| Crystal | Symmetry | Functional | Result |
|---|---|---|---|
| Ag2CdSiS4 | Pmn2_1 | HSE06 | largest principal value of the lattice thermal conductivity tensor at 300 K (HSE06, phonon BTE) 1.18 W/(m K) |
| sodium zinc tin oxide Na2ZnSnO4 | Pc | r2SCAN | net magnetic moment μ 0.00 μB per atom |
| monoclinic Y2MoO6 | - | r²SCAN+U | net magnetic moment μ 0.00 μB per atom |
| LuMoO4 | P-1 | G0W0 from r²SCAN (with r²SCAN's spin-orbit coupling added) | computed energy difference between the lowest direct and fundamental quasiparticle gaps (G₀W₀ including spin–orbit coupling) 0.09 eV |